DFT results

thermal ALD of Ru on Ru(0001) from Ru(CO)5, then chd, doses: 10 Pa for 2 s then 100 Pa for 10 s, with 5 s purges, chd: 1,3-cyclohexadiene by a mean-field microkinetic model on optB88-vdW//rev-vdW-DF2 (worse than guessing on published processes) (remark: this model missed its lab check; the model has no sink for the precursor's carbon, so any that stays limits growth; no growth of Ru, with solid C favoured; that may be false, as this functional puts deposition too far uphill; a gap in growth may be false, as a full layer can jam in the model) -> net number of Ru atoms deposited per unit area per cycle at 400 °C 0.00 atoms/nm²
thermal ALD of RuSi on Ru/Si-terminated CsCl-type RuSi(110) from Ru3(CO)12, then Si3H8, doses: 10 Pa for 2 s then 100 Pa for 10 s, with 5 s purges by a mean-field microkinetic model on r²SCAN+rVV10//rev-vdW-DF2 (worse than guessing on published processes) (remark: this model missed its lab check; growth from the precursor alone may be false; the model has no sink for the precursor's carbon, so any that stays limits growth; unlimited, CVD-like growth from an endless supply of gas, off the film's composition, with solid C favoured) -> net number of Ru atoms deposited per unit area per cycle at 200 °C 110 atoms/nm², net number of Si atoms deposited per unit area per cycle at 200 °C 160 atoms/nm², net number of Ru atoms deposited per unit area per cycle at 300 °C 17000 atoms/nm², net number of Si atoms deposited per unit area per cycle at 300 °C 25000 atoms/nm², net number of Ru atoms deposited per unit area per cycle at 400 °C 220000 atoms/nm², net number of Si atoms deposited per unit area per cycle at 400 °C 330000 atoms/nm²